Task: estimate the r²SCAN result for Rb3RuF6 [P-1].
Answer: calculated band gap 0.87 eV

Task: estimate the r²SCAN result for cubic NbZn7 [Fm-3m].
Answer: Nb 4d partial density of states at the Fermi level per eV per Nb atom 1.00 and Zn 3d partial density of states at the Fermi level per eV per Zn atom 0.009